Calculated properties

HSEsol predicts that the (1 1 0) IrRhZnSn surface (#216) (t$_{film}$ = 6.6 Å) has a calculated electronic band gap of 0.00 eV.
DFT (LDA) predicts that SbAs$_{3}$N$_{4}$O$_{4}$ (#1) has a calculated electronic band gap of 1.96 eV.
hybrid DFT (HSE06) gives Sc$_{2}$TaB$_{2}$ (#15) a calculated electronic band gap of 0.00 eV.
GW (G₀W₀@PBEsol) gives the (101) surface of Cs2TeCl4I2 (I4/mmm) (6.3 Å film) a calculated electronic band gap of 4.69 eV.